DFT results

DFT (PBEsol) run on Ba₃HfZrSnO₉ (#156) finished: cell volume per atom = 14 Å3/atom